Simulation summary

## InCuAg in I4mm, (100) biaxial strain, ε = -4.5%
r2SCAN results
volume: 16.7 Å³/atom

## PtHfS2Se2 in P-3m1
rVV10 results
volume: 22.9 Å³/atom